First-principles data

formula & space group & theory & density of states within about 0.4 eV of the Fermi energy [states/eV per atom] \\
\hline
Au₃Cu₇ & P1̄, triclinic & hybrid DFT (HSE06) & 0.222 \\